Calculated properties

Task: estimate the r2SCAN result for the (110) facet of MgLa2Zn (P4/mmm) (8.0 Å thick) (remark: doubtful).
Answer: mean density of states in a window of roughly ±0.2 eV centred on EF 0.961 states/eV per atom

Task: estimate the r²SCAN+D3(BJ)-ATM result for the (110) facet of SrCd2 (Imma) (8.5 Å thick).
Answer: mean density of states in a window of roughly ±0.2 eV centred on EF 0.671 states/eV per atom